Formula	Space group	System	Functional	Remark	Result	measured
Ag2AuIn	I4/mmm	neutral vacancy on the gold sublattice (VAu), 36-atom cell	PBEsol	-	density of states within about 0.4 eV of the Fermi level 0.296 states/eV per atom	-
Y2SiSe	P4/mmm	neutral Si vacancy, 32-atom cell	r2SCAN	-	density of states within about 0.4 eV of the Fermi level 0.289 states/eV per atom	-
KBiTe2	R-3m	(10-10) surface, 7.8 Å film	r2SCAN	-	surface energy 0.37 J/m2	-
cadmium silicon phosphide chalcopyrite	-	-	PBEsol	-	volume 20.9 Å³/atom	-
VS	Pnma	(010) surface, 4.7 Å film	HSE06	doubtful	magnetic moment 0.17 μB/atom	-
Rb2PbO3	Pnma	(100) surface, 9.1 Å film	HSE06	-	electron affinity 3.20 eV	-
GaBP2	Pm	neutral Ga interstitial, 24-atom cell	HSE06	-	theoretical widest gap near the Fermi level 0.955 eV; theoretical gap between filled and empty levels 0.000 eV	-
Ag3Co2Cu4In	Amm2	-	MACE-MPA-0 (machine-learned potential)	-	volume 14.6 Å³/atom	-
corundum-type V2O3	R-3c	(11-20) surface, 4.8 Å film	HISS	doubtful	theoretical band gap 1.45 eV	bulk V2O3 (phase not stated): band gap = 0.6 eV (approximate, insulating phase below about 150 K)
CoLaN3	C2/m	(0 1 0) slab, 8.0 Å film	r²SCAN+rVV10	-	ionization potential 2.72 eV	-
CrMoNb6	I4/mmm	(1 0 0) slab, 11.3 Å film	PBEsol	-	surface energy 2.53 J/m2	-
W2SiGe3	Amm2	-	PET-OMAD-S (machine-learned potential)	-	bulk modulus 188 GPa	-
CuAg3Al3	R3	-	rev-vdW-DF2	-	theoretical band gap 0.00 eV	-
ordered Ba0.5Sr0.5	-	(001)-oriented slab, about 10 Å thick, with Cs for the outermost Ba	PBEsol	-	work function 2.17 eV	-
Cd2OTe	I-42d	(110) surface, 8.2 Å film	LDA	doubtful: it includes the strain energy of another functional's geometry	surface energy 0.51 J/m2	-
Co6Nb4Ta3	R-3m	(10-11) slab, 8.4 Å film	PBEsol	-	surface energy 3.16 J/m2	-
Ta2W	Cmcm	-	HISS	-	density of states within about 0.2 eV of the Fermi level 0.652 states/eV per atom	-
ScTiSnN	P63mc	neutral Ti-on-Sn antisite, 32-atom cell, from the pure elements	LAK	doubtful: it includes the strain energy of another functional's geometry	formation energy 0.52 eV	-
Sc2Y3	R-3m	(11-20) slab, 3.4 Å film	rMS-RPBEl	-	density of states within about 0.2 eV of the Fermi level 2.465 states/eV per atom	-
AlBNi3Y	P6/mmm	neutral aluminum-on-yttrium antisite defect (AlY) (next to 6 B, 12 Ni and 2 Y), 36-atom cell	HSE06	-	density of states within about 0.4 eV of the Fermi level 0.401 states/eV per atom	-
ordered Hf0.25Zr0.5Ti0.25Te2	P2/m	-	rVV10	-	lowest optical phonon at the zone centre (negative if imaginary) 59.89 cm⁻¹	-
AgAl3In2Ti2	Pmmm	-	vdW-DF-C09	doubtful: it includes the strain energy of another functional's geometry	energy of mixing from Ti2Ag3Al3 and Ti2In3Al3 in the Pmmm structure -78.12 meV/atom	-
Li2O	Pnma	P substituting for O, 1 in 16	SCAN	-	net spin moment of the cell 1 μB; largest spin moment on one atom 0.329 μB	-
Ir3Mg2Zn3	Amm2	neutral nitrogen interstitial (N_i), 24-atom cell	LDA	-	density of states within about 0.4 eV of the Fermi level 0.511 states/eV per atom	-